Calculated properties

compound & space group & case & theory & E_onset (α = 10 μm⁻¹) [eV] & reflectance at 589 nm [%] & real refractive index (589 nm) & extinction coefficient at 589 nm & real refractive index (193 nm) & extinction coefficient at 193 nm & measured \\
\hline
Pb6S2SeTe3 & C2/m, monoclinic & -0.75% biaxial strain in the (001) plane & r2SCAN & 1.624 & 56.91 & 6.514 & 2.004 & 0.894 & 1.389 & - \\
NiPtSi2Ti2 & R3m, rhombohedral & -1.2% uniaxial strain along [11-20] & r2SCAN & 1.592 & 54.75 & 5.812 & 2.230 & 2.037 & 2.355 & - \\
As3Be2BiSi2 & C2, monoclinic & - & PBEsol+D3(BJ) & 1.920 & 43.97 & 4.785 & 0.832 & 1.217 & 2.654 & - \\
AgO8S2Sc & C2/m, monoclinic & - & TPSS & 5.071 & 8.036 & 1.791 & 0.000 & 1.820 & 0.267 & - \\
As2Ca3MgN2Zn2 & Pm, monoclinic & - & HSE06 & 2.835 & 25.86 & 3.068 & 0.058 & 1.623 & 1.851 & - \\
Pb3S4Zn & P-43m, cubic & - & HSEsol & 2.270 & 28.31 & 3.270 & 0.109 & 1.318 & 1.820 & - \\
tetragonal NbO4Y & - & +1% biaxial strain in the (001) plane & r2SCAN & 4.704 & 14.49 & 2.229 & 0.000 & 2.511 & 0.820 & - \\
CdI3 & C2, monoclinic & +0.8% biaxial strain in the (100) plane & r2SCAN & 2.522 & 20.16 & 2.630 & 0.003 & 2.068 & 0.858 & - \\
Ba2ScBiSn2O9 & Cmmm & - & HSE06 & 4.149 & 14.62 & 2.238 & 0.000 & 1.944 & 1.133 & - \\
AlLa2LuO6 & I4/m, tetragonal & - & B3LYP & 6.338 & 11.57 & 2.031 & 0.000 & 2.860 & 0.241 & - \\
B5H9 & I4mm & - & r2SCAN+D3(BJ) & 6.497 & 6.986 & 1.718 & 0.000 & 2.301 & 0.118 & - \\
2H beta-GaSe & - & - & HSE06+D3 & 3.619 & 21.98 & 2.765 & 0.025 & 2.044 & 2.128 & GaSe (phase not stated): refractive index = 2.75 (single crystal, at 1547 nm) \\
ilmenite-type CuO3V & R-3, rhombohedral & - & HSE06 & 1.903 & 39.32 & 3.941 & 1.252 & 1.585 & 1.356 & - \\
Cd2Bi2O7 & C2/m & - & r2SCAN & 1.658 & 24.02 & 2.557 & 0.900 & 1.866 & 0.806 & - \\
NaNbO6W & P-421m, tetragonal & - & PBEsol & 3.133 & 20.31 & 2.641 & 0.000 & 1.595 & 0.801 & - \\
GaHNaP & P63mc, hexagonal & - & DSH & 3.982 & 18.78 & 2.530 & 0.000 & 2.078 & 1.997 & - \\